Simulation summary

Task: estimate the r2SCAN+rVV10 result for the band of the symmetric Si-N stretch of NH bonded to two Si (mixed with the rock of CH3 bonded to Si; symmetric Si-C stretch of CH3 bonded to Si; one mode per cell) at the reacting site after the step N-H* + SiMe2(NMe2)2 → N-SiMe2(NMe2)* + HNMe2 on β-Si3N4(0001) with NH2 and NH coverages of 6.0 and 6.0 nm⁻² (cell covering 1.5 square nanometres) (remark: the product may have lower forms).
Answer: mean length of the stretching bonds 1.718 Å and Cartesian force constant between the bond's two atoms (along the bond) 19.6 eV/Å²

Q: What does RPBE//r2SCAN+rVV10 give for the reaction O-H* + HfCp(NMe2)3 → O-Hf(C5H5)(NMe2)2* + HNMe2 (first ligand exchange) on hydroxylated monoclinic ZrO2(001), with 7.5 bridging OH per nm² (calculated in a cell of 1.07 square nanometers) (remark: not checked against measurements; a ligand has slipped in that state)?
A: The adsorption energy before reaction (negative if bound) is 2.18 eV.

Q: What does rev-vdW-DF2//r2SCAN+rVV10 give for the reaction Hf(NEtMe)4 → Hf(NEtMe)3* + NEtMe* (Hf(NEtMe)4 = tetrakis(ethylmethylamido)hafnium) on bare Mo(110) (1.12 nm² cell) (remark: r2SCAN+rVV10 missed its lab check on barriers; an unconfirmed saddle; crowded by its periodic images)?
A: The activation barrier (from the adsorbed state) is 0.58 eV and the transition-state energy (relative to the separated reactants) is -2.60 eV.

Q: What does ωB97M-V//ωB97X-D3(BJ) give for the gas-phase reaction MoF6 + SiH(NH2)3 → MoHF5 + SiF(NH2)3 (second reactant: a molecular model of a hydride on nitride; surface modeled: silicon nitride)?
A: The Eckart tunneling factor at the highest transition state (100 °C) is 1, the Eckart tunneling factor at the highest transition state (200 °C) is 1, the Eckart tunneling factor at the highest transition state (300 °C) is 1 and the Eckart tunneling factor at the highest transition state (400 °C) is 1.

Task: estimate the DFT-HSE06 result for an O vacancy holding one H in amorphous In-Zn oxide (In:Zn = 5:1) (mean over 3 sites with 4 In around the site) (remark: a learned potential made the glass; not checked against measurements).
Answer: reaction energy per H of filling the vacancy from H2 gas (negative if favourable) (charge +2 when empty and +1 when filled, Fermi level at the conduction band minimum) 0.40 eV

Q: What does DFT-r2SCAN give for tungsten disilicide in I4/mmm (C11b-type structure, uniaxially strained normal to (001), without Poisson contraction) (remark: past the first instability in r2SCAN)?
A: The strain energy (at 12% tensile strain) is 239.3 meV/atom, the strain energy (at 15% tensile strain) is 336.8 meV/atom, the strain energy (at 18% tensile strain) is 436.2 meV/atom and the strain energy (at 21% tensile strain) is 533.1 meV/atom.

Task: estimate the DFT-PBEsol result for ZrO2:Sc (Pca2₁, 6.25% cation-site substitution, 1.56% of O sites vacant for charge balance) (ε = +1% (biaxial), (111) film, Zr30Sc2O63 SQS supercell, uniform P reversal, oxygen moving across the cation planes via a Pbcm structure) (remark: the same calculation in r2SCAN+rVV10 missed its lab check; real films switch at far lower fields).
Answer: intrinsic coercive field from the path's steepest slope (forward) 15.7 MV/cm and intrinsic coercive field from the path's steepest slope (backward) 15.5 MV/cm

Q: What does HSE06 (partly with r2SCAN force constants) + T-matrix and Boltzmann transport give for Ba incorporated on the Si sublattice in 3C-silicon carbide (charge state +2, 4 unpaired electrons, free-carrier scattering neglected, defect concentration 1 × 10²⁰ cm⁻³, T = 300 K, RTA) (remark: the same calculation in r2SCAN missed its lab check on dopants that give free carriers; the defect's scattering is probably a little low; leaves out scattering by the defect's spin or reorientation; may not be converged in the phonon mesh)?
A: The phonon frequency (below which 50% of the heat is carried) is 5.5 THz and the phonon mean free path (below which 50% of the heat is carried) is 140 nm.

Q: What does r2SCAN-D4//ωB97X-D3(BJ) give for the reaction SnF2Br(g) + e⁻ → SnF2⁺(g) + Br(g) + 2e⁻ (remark: not checked against measurements)?
A: The thermochemical threshold energy at 0 K is 12.21 eV.

Task: estimate the LAK ΔSCF on r2SCAN geometries result for an In atom (with a share of the trapped electrons; neighbours O at 2.13, 2.18, 2.22 and 2.25 Å; nearest metal Ga at 2.86 Å; 1.76 Å from the defect) at an O vacancy (charge 0; the missing O was bonded to 1 In, 1 Ga and 1 Zn; nearest metals Ga at 1.4 Å, In at 1.8 Å, Zn at 2.4 Å, Zn at 3.2 Å and Zn at 3.3 Å) in amorphous mixed oxide of indium, gallium and zinc in the atomic proportions 1:1:2 (remark: not checked against measurements; a learned potential made the glass).
Answer: core-level In 3d binding-energy shift (relative to its element's mean in the defect-free film) -0.10 eV

Task: estimate the RPBE//rev-vdW-DF2 result for HCO adsorbed on Mo/N-terminated β-Mo2N(001) (remark: the same calculation in rev-vdW-DF2 missed its lab check).
Answer: formation energy (against CH4(g), H2O(g) and H2(g)) 1.28 eV

Task: estimate the ωB97X-D3(BJ) result for gaseous HfCl3(OtBu)⁺ (doublet, cation of: (tert-butoxo)trichlorohafnium).
Answer: Hf-Cl distance (center to ligand) 2.294 Å, Hf-O distance 2.031 Å, smallest Cl-Hf-Cl angle 112 degrees, largest Cl-Hf-Cl angle 114 degrees, smallest Cl-Hf-O angle 102 degrees and largest Cl-Hf-O angle 109 degrees

Q: What does DFT-PBEsol give for La-doped t-ZrO2 (P42/nmc) with 6.25% cation substitution, 1.56% charge-compensating and 1.56% uncompensated O vacancies per O site (zero pressure, one Zr30La2O62 SQS) (remark: not checked against measurements)?
A: The mean optical permittivity is 5.77.

Q: What does ωB97M(2)//PBE0-D3(BJ) give for the gas-phase reaction Te(SiH3)2 → Te(SiH3) + SiH3 (remark: spin-orbit coupling is treated only roughly)?
A: The bond dissociation enthalpy at 298 K is 269.1 kJ/mol.

Q: What does DFT-r2SCAN give for a Ga atom (bonded to 5 O at 1.83 to 2.18 Å) in amorphous In-Ga oxide (In:Ga = 1:1) (defect-free, quenched sample 3) (remark: such values missed their lab check; a learned potential made the glass)?
A: The quadrupole coupling C_Q of ⁷¹Ga is 15.7 MHz and the field-gradient asymmetry η is 0.31.

Task: estimate the r2SCAN+rVV10 result for an individual Rh adatom on top of the second pseudomorphic Rh layer on Ir(111) (remark: this method missed its lab check on metal adatoms; the program warned about an electronic state; functionals disagree on its spin; the slab's magnetism may be an artefact; the added element's arrangement is assumed).
Answer: adsorption energy from the free atom (negative if bound) -4.387 eV